First-principles data

When C<sub>4</sub>H<sub>5</sub>CoN<sub>9</sub> in #14 is calculated with r2SCAN+rVV10 shifted to the HSE06 gap, the static refractive index n(0) is 1.91, the clamped-ion dielectric permittivity ε(∞) is 3.67, the index of refraction n for 589 nm light is 1.99, the Δn (long-wavelength limit) is 0.236, the birefringence at a wavelength of 589 nm is 0.262 and the Abbe no. is 16.

When TaFrN<sub>2</sub> in #122 is calculated with r2SCAN shifted to the HSE06 gap, the static refractive index n(0) is 2.36, the clamped-ion dielectric permittivity ε(∞) is 5.56, the index of refraction n for 589 nm light is 2.53, the Δn (long-wavelength limit) is 0.000, the birefringence at a wavelength of 589 nm is 0.001 and the Abbe no. is 9.4.

We ran r2SCAN+rVV10 shifted to the HSE06 gap on C<sub>8</sub>H<sub>8</sub>ClNO<sub>2</sub> in #4 and found that its static refractive index n(0) is 1.79, its clamped-ion dielectric permittivity ε(∞) is 3.22, its index of refraction n for 589 nm light is 1.86, its Δn (long-wavelength limit) is 0.372, its birefringence at a wavelength of 589 nm is 0.427 and its Abbe no. is 15.

We ran r2SCAN+rVV10 shifted to the HSE06 gap on NpSrCsCl<sub>6</sub> in #163 and found that its static refractive index n(0) is 1.59, its clamped-ion dielectric permittivity ε(∞) is 2.53, its index of refraction n for 589 nm light is 1.61, its Δn (long-wavelength limit) is 0.027, its birefringence at a wavelength of 589 nm is 0.031 and its Abbe no. is 44.

We ran r2SCAN+U+rVV10 shifted to the HSE06 gap on VCrO<sub>2</sub>Br<sub>2</sub> in #25 and found that its static refractive index n(0) is 2.11, its clamped-ion dielectric permittivity ε(∞) is 4.45, its index of refraction n for 589 nm light is 2.20, its Δn (long-wavelength limit) is 0.159, its birefringence at a wavelength of 589 nm is 0.168 and its direct optical absorption onset E<sub>onset</sub> at 1 μm⁻¹ is 2.93 eV.

When RuK<sub>2</sub>F<sub>8</sub> in #12 is calculated with r2SCAN shifted to the HSE06 gap, the static refractive index n(0) is 1.54, the clamped-ion dielectric permittivity ε(∞) is 2.37, the index of refraction n for 589 nm light is 1.57, the Δn (long-wavelength limit) is 0.128, the birefringence at a wavelength of 589 nm is 0.154 and the Abbe no. is 22.

We ran r2SCAN+rVV10 shifted to the HSE06 gap on Mg<sub>3</sub>TeSe<sub>2</sub> in #9 and found that its static refractive index n(0) is 2.17, its clamped-ion dielectric permittivity ε(∞) is 4.70, its index of refraction n for 589 nm light is 2.27, its Δn (long-wavelength limit) is 0.002, its birefringence at a wavelength of 589 nm is 0.002 and its Abbe no. is 15.

When Ni<sub>2</sub>RaS<sub>4</sub> in #11 is calculated with r2SCAN shifted to the HSE06 gap, the static refractive index n(0) is 2.83, the clamped-ion dielectric permittivity ε(∞) is 7.98, the index of refraction n for 589 nm light is 3.44, the Δn (long-wavelength limit) is 0.343, the birefringence at a wavelength of 589 nm is 0.885 and the direct optical absorption onset E<sub>onset</sub> at 1 μm⁻¹ is 2.18 eV.

When Li6BrCl5 in C2/m is calculated with r2SCAN shifted to the HSE06 gap, the static refractive index n(0) is 1.73, the clamped-ion dielectric permittivity ε(∞) is 3.00, the index of refraction n for 589 nm light is 1.75, the Δn (long-wavelength limit) is 0.000, the birefringence at a wavelength of 589 nm is 0.000 and the Abbe no. is 49.

When HgBaNaAs in #216 is calculated with r2SCAN+rVV10 shifted to the HSE06 gap, the static refractive index n(0) is 4.02, the clamped-ion dielectric permittivity ε(∞) is 16.2, the index of refraction n for 589 nm light is 4.17, the direct optical absorption onset E<sub>onset</sub> at 1 μm⁻¹ is 1.39 eV, the calculated absorption threshold measured from the band-gap energy is 0.28 eV and the direct optical absorption onset E<sub>onset</sub> at 10 μm⁻¹ is 1.43 eV.

We ran r2SCAN shifted to the HSE06 gap on AuYO<sub>2</sub> in #194 and found that its static refractive index n(0) is 2.24, its clamped-ion dielectric permittivity ε(∞) is 5.02, its index of refraction n for 589 nm light is 2.35, its Δn (long-wavelength limit) is 0.125, its birefringence at a wavelength of 589 nm is 0.188 and its Abbe no. is 14.

We ran r2SCAN+rVV10 shifted to the HSE06 gap on BiYb<sub>2</sub>Cs<sub>2</sub>As in #99 and found that its static refractive index n(0) is 2.61, its clamped-ion dielectric permittivity ε(∞) is 6.80, its index of refraction n for 589 nm light is 3.12, its Δn (long-wavelength limit) is 0.030, its birefringence at a wavelength of 589 nm is 0.113 and its direct optical absorption onset E<sub>onset</sub> at 1 μm⁻¹ is 1.55 eV.